Simulation summary

HSE06 gives Zr15GeO32 (I-42m) a calculated band gap with spin-orbit coupling of 5.72 eV.